According to DFT-r2SCAN, trigonal BaZrNb2O8 in P-3m1, #164 has a Zr quadrupolar coupling constant CQ (absolute value) of 30.7 MHz, a highest Zr NQR frequency of 9.22 MHz, a main component Vzz of the EFG tensor at Nb of 3.96 ×10²¹ V/m², a quadrupole asymmetry parameter for niobium of 0.00, a Nb quadrupolar coupling constant CQ (absolute value) of 30.7 MHz and a highest Nb NQR frequency of 5.11 MHz.
At the DFT-r2SCAN level, tetragonal Mg2TaRh5B2 in P4/mbm, #127 shows a Ta quadrupolar coupling constant CQ (absolute value) of 952 MHz, a highest Ta NQR frequency of 204 MHz, a main component Vzz of the EFG tensor at B of -0.21 ×10²¹ V/m², a quadrupole asymmetry parameter for boron of 0.22, a B quadrupolar coupling constant CQ (absolute value) of 0.202 MHz and a highest B NQR frequency of 0.102 MHz.